DFT results

InCuSnS3 in Ama2 was studied in HSE, where its strong-absorption edge at α = 10 × 10⁴ cm⁻¹ equals 2.152 eV, its R(589 nm) equals 35.90 %, its refractive index n (λ = 589 nm) equals 3.942, its optical constant k at λ = 589 nm equals 0.420, its refractive index n (λ = 193 nm) equals 2.186 and its optical constant k at λ = 193 nm equals 1.808.
Ca3SeC3 in P-6m2 was studied in DD-RSH-CAM, where its strong-absorption edge at α = 10 × 10⁴ cm⁻¹ equals 3.167 eV, its R(589 nm) equals 17.26 %, its refractive index n (λ = 589 nm) equals 2.421, its optical constant k at λ = 589 nm equals 0.000, its refractive index n (λ = 193 nm) equals 2.313 and its optical constant k at λ = 193 nm equals 0.932.
Within r²SCAN, Ag2Co2TeO6 in C2/m is found to have a strong-absorption edge at α = 10 × 10⁴ cm⁻¹ of 3.523 eV, a R(589 nm) of 14.83 %, a refractive index n (λ = 589 nm) of 2.234, an optical constant k at λ = 589 nm of 0.183, a refractive index n (λ = 193 nm) of 1.807 and an optical constant k at λ = 193 nm of 1.209.
Within GGA-PBEsol, ordered Zr0.75Ti0.25O2 in Pm is found to have a strong-absorption edge at α = 10 × 10⁴ cm⁻¹ of 3.491 eV, a R(589 nm) of 15.72 %, an optical constant k at λ = 589 nm of 0.000, a refractive index n (λ = 193 nm) of 2.189 and an optical constant k at λ = 193 nm of 1.233.
Within HSE, BaSrGeS4 in P2_1/m is found to have a strong-absorption edge at α = 10 × 10⁴ cm⁻¹ of 4.475 eV, a R(589 nm) of 14.62 %, a refractive index n (λ = 589 nm) of 2.238, an optical constant k at λ = 589 nm of 0.000, a refractive index n (λ = 193 nm) of 2.811 and an optical constant k at λ = 193 nm of 1.197.
Within PBE0-1/3, barium orthothiophosphate (Ba3P2S8) in P-3m1 is found to have a strong-absorption edge at α = 10 × 10⁴ cm⁻¹ of 5.654 eV, a R(589 nm) of 12.85 %, a refractive index n (λ = 589 nm) of 2.118, an optical constant k at λ = 589 nm of 0.000, a refractive index n (λ = 193 nm) of 2.848 and an optical constant k at λ = 193 nm of 0.760.
Pb8Se3S5 in P2/m was studied in HSE, where its strong-absorption edge at α = 10 × 10⁴ cm⁻¹ equals 1.880 eV, its R(589 nm) equals 42.84 %, its refractive index n (λ = 589 nm) equals 4.675, its optical constant k at λ = 589 nm equals 0.711, its refractive index n (λ = 193 nm) equals 0.784 and its optical constant k at λ = 193 nm equals 1.750.
wurtzite AlAs in P63mc was studied in PBE0, where its strong-absorption edge at α = 10 × 10⁴ cm⁻¹ equals 4.195 eV, its R(589 nm) equals 23.39 %, its refractive index n (λ = 589 nm) equals 2.873, its optical constant k at λ = 589 nm equals 0.000, its refractive index n (λ = 193 nm) equals 2.430 and its optical constant k at λ = 193 nm equals 3.262. Experiment gives AlAs (sphalerite, F-43m) a refractive index of 3.2 (at 540 nm).
Within r²SCAN, LiCu3Cl4 in I-42m is found to have a strong-absorption edge at α = 10 × 10⁴ cm⁻¹ of 4.038 eV, a R(589 nm) of 11.60 %, a refractive index n (λ = 589 nm) of 2.028, an optical constant k at λ = 589 nm of 0.084, a refractive index n (λ = 193 nm) of 2.239 and an optical constant k at λ = 193 nm of 0.652.
ordered Cd0.2Hg0.2Mg0.5Zn0.1Se in Pm was studied in r2SCAN50, where its strong-absorption edge at α = 10 × 10⁴ cm⁻¹ equals 4.330 eV, its R(589 nm) equals 14.15 %, its refractive index n (λ = 589 nm) equals 2.206, its refractive index n (λ = 193 nm) equals 2.659 and its optical constant k at λ = 193 nm equals 1.105.
MgGeP2 in Fdd2 was studied in N12-SX, where its strong-absorption edge at α = 10 × 10⁴ cm⁻¹ equals 3.089 eV, its R(589 nm) equals 26.35 %, its refractive index n (λ = 589 nm) equals 3.110, its optical constant k at λ = 589 nm equals 0.000, its refractive index n (λ = 193 nm) equals 2.124 and its optical constant k at λ = 193 nm equals 2.589.
Within ωB97X, LaAgSe2O8 in P-3m1 is found to have a strong-absorption edge at α = 10 × 10⁴ cm⁻¹ of 9.976 eV, a R(589 nm) of 4.742 %, a refractive index n (λ = 589 nm) of 1.557, an optical constant k at λ = 589 nm of 0.000, a refractive index n (λ = 193 nm) of 1.639 and an optical constant k at λ = 193 nm of 0.000.